DFT results

orthorhombic strontium uranate (SrUO4) [Cmmm], temperature: 300; r2SCAN; lattice thermal conductivity in its best direction at 300 K by the Boltzmann equation in r2SCAN 11.50 W/(m K); lattice thermal conductivity in r2SCAN at 300 K in the worst direction 4.46 W/(m K); ratio of the lattice thermal conductivity in r2SCAN at 300 K in the best direction to that in the worst 2.6; mean lattice thermal conductivity with one isotope of each element at 300 K by the Boltzmann equation in r2SCAN 7.18 W/(m K); mean width of the phonons, as a share of their frequency, in r2SCAN at 300 K 3.1 %; share of the heat-carrying phonons' scattering that is by four-phonon collisions at 300 K by the Boltzmann equation in r2SCAN 13 %
monoclinic NbMoO5Cl [Pm]; r2SCAN+rVV10; static dielectric constant 13
orthorhombic gallium dibromide (GaBr2) [Pnna]; r2SCAN+rVV10; calculated band gap 3.1 eV
monoclinic sodium antimony disulfide [C2/c], pair: Na Sb; PET-MAD scaled to r2SCAN+rVV10, in a cluster expansion on structures that the potential relaxed and DFT didn't; disordering temperature by a learned potential's cluster expansion, scaled to DFT 983 K; temperature of full disorder by a learned potential's cluster expansion, scaled to DFT 1000 K; share of antisites at 1000 K by a learned potential's cluster expansion, scaled to DFT 41.6 %; ordering energy by a learned potential's cluster expansion, scaled to DFT 32 meV per atom